transition-state theory on HSE06-D3(BJ)//r²SCAN+rVV10 with a CCSD(T) cluster correction predicts that the reaction O-MoCl4* + SiH4 → O-MoHCl3* + SiH3Cl (ligand swap with a co-reactant; following O-H* + MoCl5 → O-MoCl4* + HCl; the grafted Mo is bonded to one O of the surface) on α-cristobalite SiO2(101) with 4.9 single silanols per nm² (1.63 nm² cell) (remark: not checked against measurements) has a log10 of the rate in s⁻¹ per unoccupied site for gas-phase reactant at 1 Torr crossing the barrier at 100 °C of -5.0, a log10 of the rate in s⁻¹ per unoccupied site for gas-phase reactant at 1 Torr crossing the barrier at 200 °C of -3.5, a log10 of the rate in s⁻¹ per unoccupied site for gas-phase reactant at 1 Torr crossing the barrier at 300 °C of -2.5, a log10 of the rate in s⁻¹ per unoccupied site for gas-phase reactant at 1 Torr crossing the barrier at 400 °C of -1.7 and a common logarithm of the rate constant in s⁻¹ for the adsorbed reactant to cross the barrier at 100 °C of 3.1.
transition-state theory on rev-vdW-DF2//r²SCAN+rVV10 gives the reaction SiH3Cl(g) → SiH2Cl* + H* (dissociative adsorption) at the two atoms of one dimer (bare Si and bare Si) on otherwise chlorine-terminated Si(001)-2×1 surface (A_cell = 2.36 nm²) (remark: r2SCAN+rVV10 missed its lab check on barriers) a log10 of the gas-surface reaction rate per available site (s⁻¹) at a reactant partial pressure of 1 Torr and 400 °C of 4.7, a log10 of the gas-surface reaction rate per available site (s⁻¹) at a reactant partial pressure of 1 Torr and 600 °C of 4.1, a log10 of the gas-surface reaction rate per available site (s⁻¹) at a reactant partial pressure of 1 Torr and 800 °C of 3.7, a log10 of the gas-surface reaction rate per available site (s⁻¹) at a reactant partial pressure of 1 Torr and 1000 °C of 3.5, a lg(k/s⁻¹) for passage over the barrier from the adsorbed state at 400 °C of 11.2 and a lg(k/s⁻¹) for passage over the barrier from the adsorbed state at 600 °C of 11.5.